We ran DFT-HSE06 on Rb2SrCd2S4 (C2/m) and found that its computed band gap E_g is 2.74 eV.

When orthorhombic NbW2Mo3 (Cmmm) is calculated with DFT-r2SCAN, the spectral width of the hyperbolic regime is 0.00 eV and the average interband ε₂ between 800 and 2500 nm is 29.

We ran r²SCAN+rVV10 on monoclinic Ag2HgSnTeS3 (Cm) and found that its normalized first moment of the occupied S 3p projected density of states about the VBM is -3.35 eV.

We ran DFT-r2SCAN on Tl2PbMgO6 (R3) and found that its Tl 6s electron count per atom (filled states) is 0.8, its normalized first moment of the occupied Tl 6s projected density of states about the VBM is -4.91 eV, its Tl 6p electron count per atom (filled states) is 0.7, its normalized first moment of the occupied Tl 6p projected density of states about the VBM is -2.47 eV, its Pb 6s electron count per atom (filled states) is 0.9 and its normalized first moment of the occupied Pb 6s projected density of states about the VBM is -6.59 eV.